Task: estimate the TPSS result for gold (Au) (space group Fm-3m).
Answer: mean density of states in a window of roughly ±0.2 eV centred on EF 0.281 states/eV per atom, Fermi velocity averaged over the Fermi surface 13.53 10⁵ m/s, free-carrier plasma energy averaged over all directions 8.949 eV and ⟨ρλ⟩ (orientational average) 8.450 10⁻¹⁶ Ω m²
In the lab, it shows a plasma energy of 8.6 eV (Drude fit to optical data).